Simulation summary

Within PET-OMat-S (machine-learned potential), MnIn2SnO6 (R3) (-1.5% biaxial strain in the (10-10) plane) is found to have a total energy per atom referenced to zero strain of 3.842 meV per atom and a mean in-plane stress (negative in compression) of -3.255 GPa.
Within PET-OMat-S (machine-learned potential), MgHf4C2As (#187) (remark: without LO-TO splitting) is found to have a highest phonon wavenumber at q = 0 (without LO–TO splitting) of 558 cm⁻¹.
TaNbP2 (P3m1) was studied in PET-MAD-S 1.6 (machine-learned potential) (remark: without LO-TO splitting), where its highest phonon wavenumber at q = 0 (without LO–TO splitting) equals 450 cm⁻¹.
Within SevenNet-0 (machine-learned potential), LiNiLa2Ge4 (#38) is found to have an enthalpy of formation of -0.73 eV/atom.
IrAsTe (Pmn21) was studied in HSE06, where its computed smallest valence-to-conduction band gap at the same k-point equals 1.871 eV.
Within PBEsol, Nb2Rb3S11 (#15) (remark: doubtful: the k-points may have missed a band edge, or a crossing of bands) is found to have an electron band mass of 4.12 m_e.
Within PET-OMAD-S (machine-learned potential), Al5Ga3N7P (#156) is found to have a B_0 of 166 GPa.
Ta2HfSi2 (#127) was studied in PBEsol, where its atomic volume equals 16.0 Å³ per atom.